Simulation summary

With WC, we obtain for HfPd₃ (space group Pm3̄m) a D(E) averaged from about 0.2 eV below to about 0.2 eV above E_F of 0.250 states/eV per atom and a mean Fermi velocity ⟨v_F⟩ of 2.890 10⁵ m/s.
Calculations on LaMnGa (space group P4/nmm) with r²SCAN (remark: not the ground state) yield a D(E) averaged from about 0.2 eV below to about 0.2 eV above E_F of 0.636 states/eV per atom, a near-E_F spin polarization of -14.49 % and a largest on-site spin moment of 4.040 μB.
Calculations on Zr₂RuVN₄ (space group P3m1) with LDA yield a D(E) averaged from about 0.2 eV below to about 0.2 eV above E_F of 0.511 states/eV per atom.
Calculations on Ta₃RuN₄ (space group P6̄m2) with PBEsol yield a D(E) averaged from about 0.2 eV below to about 0.2 eV above E_F of 0.466 states/eV per atom.